First-principles data

Compound & Symmetry & Case & Method & DOS within ~0.4 eV of E$_F$ [states/eV per atom] \\
\hline
CoS$_2$Te & R$\bar{3}$m, rhombohedral & P-on-S substitution, 12.5% P & HSE12s & 0.229 \\
tantalum triselenide & P2$_1$/m, monoclinic & Sr-on-Ta substitution (site 1 of 2), 1 in 12 & rMS-RPBEl & 0.162 \\